Calculated properties

* V_O + 2 H near the a-SiO₂/a-InGaZnO₄ interface, in the amorphous SiO₂, 0.3 Å away from interface 1: hybrid DFT (HSE06) (remark: one site in one model; the passivant doesn't stay bonded at the defect; its depth differs with its charge) total spin magnetic moment (q = +4) 0.00 μB